DFT results

We ran MACE-MPA-0 (machine-learned potential) on Ga6Co5Mn (#71) and found that its bulk modulus K is 151 GPa. We ran PET-MAD-S 1.6 (machine-learned potential) on Al3Pd2Sc3Si (#189) and found that its bulk modulus K is 98 GPa.